Computed values

rearranged OH-terminated amorphous InGaZnO4 after adsorption of 5.2 HCl/nm², surface unit cell of 1.16 nm²
functional: RPBE//r2SCAN+rVV10
remark: a rebuilt layer, which a real surface needn't reach; one patch of a glass that a learned potential made
change in vacuum level on surface modification, aligned to the potential in the slab interior: 1.55 eV

substitutional defect Mo_S in an unsupported 2H-WS2 sheet one monolayer thick
functional: HSE06
remark: such values missed their lab check
charge-state transition level (+1/0) referenced to the VBM: 0.41 eV
charge-state transition level (+1/0) under the CBM: 1.96 eV
position of the +1/0 defect transition level relative to E_vac: -5.71 eV
charge-state transition level (0/−1) referenced to the VBM: 1.73 eV
charge-state transition level (0/−1) under the CBM: 0.64 eV
position of the 0/-1 defect transition level relative to E_vac: -4.39 eV